Computed values

compound  space group  method  remark  result
InAlP2  Pmn21  DFT-r2SCAN  without LO-TO splitting  maximum zone-center phonon frequency (no LO-TO splitting) 429 1/cm
Al5N2P2As  Imm2  r²SCAN+D4  -  min. optical phonon freq. at Γ (imag. as negative) 94.99 1/cm; average high-frequency dielectric constant 7.094; zero-frequency electronic refractive index (directional average) 2.663
Zn4PdY  R3m  DFT-PBEsol  without LO-TO splitting  maximum zone-center phonon frequency (no LO-TO splitting) 278 1/cm
InAg2Cl3  Immm  DFT (LDA)  -  computed band gap 1.52 eV